Computed values

amorphous InGaZnO4 of low density (5.53 g/cm³), Ga atom (bonded to 4 O; 3.90 Å from the defect) at an O vacancy holding one H (charge -1; as H on metal; the missing O was bonded to 1 In, 1 Ga and 1 Zn; nearest metals Zn at 1.8 Å, In at 2.4 Å, Ga at 2.8 Å, In at 2.9 Å and Zn at 3.0 Å) by DFT-r2SCAN (remark: such values missed their lab check; a learned potential made the glass; metals trap two of the electrons, and in HSE06 such forms are almost never as stable as charge +1; includes a lasting rearrangement of the glass) → ⁷¹Ga quadrupolar coupling constant C_Q -20.1 MHz, electric field gradient asymmetry parameter 0.74